the reaction C2H2* → 2 CH* on Al/Rh-terminated RhAl(110) | harmonic transition-state theory on rev-vdW-DF2 (remark: this method missed its lab check on barriers) | log10(k1/s⁻¹), forward step, T = 200 °C -7.7 | log10(k1/s⁻¹), forward step, T = 300 °C -4.0 | log10(k1/s⁻¹), forward step, T = 400 °C -1.5 | log10 kb (s⁻¹ per site, unit coverages) at 300 °C 7.4 | log10 of the reaction probability per gas-surface collision at 300 °C -0.7